Simulation summary

| Compound | Case | Functional | Remark | one-third of the trace of the ¹⁷O hyperfine tensor [MHz] | Principal ¹⁷O hyperfine coupling constant of smallest magnitude [MHz] | ¹⁷O hyperfine tensor eigenvalue of second-largest magnitude [MHz] | Principal ¹⁷O hyperfine coupling constant of largest magnitude [MHz] |
|---|---|---|---|---|---|---|---|
| amorphous In-Ga-Zn oxide (In:Ga:Zn = 1:4:1) | O atom (neighbours Ga at 1.85 Å (which has 3 O), In at 2.14 Å (5 O), In at 2.19 Å (6 O); 3.09 Å from the defect) at an O vacancy (charge +1; the missing O was bonded to 3 Ga; nearest metals Ga at 1.6 Å, Ga at 1.8 Å, Ga at 2.4 Å, Ga at 3.6 Å and Ga at 3.7 Å) | HSE06 on r2SCAN geometries | not checked against measurements; a learned potential made the glass; this form is never the stable one in HSE06 | -43.0 | -31.4 | -31.7 | -65.8 |
| amorphous Ga-Zn oxide (Ga:Zn = 5:1) | O atom (neighbours Ga at 1.84 Å (which has 4 O), Ga at 1.91 Å (3 O), Ga at 2.00 Å (5 O); 3.38 Å from the defect) at an O vacancy holding one H (charge 0; as H on metal; the missing O was bonded to 3 Ga; nearest metals Ga at 1.8 Å, Ga at 2.0 Å, Ga at 2.1 Å, Ga at 3.2 Å and Ga at 3.4 Å) | DFT (r2SCAN) | not checked against measurements; a learned potential made the glass; it may ionize in a larger cell; this form is never the stable one in HSE06 | -72.5 | -63.7 | -64.0 | -89.8 |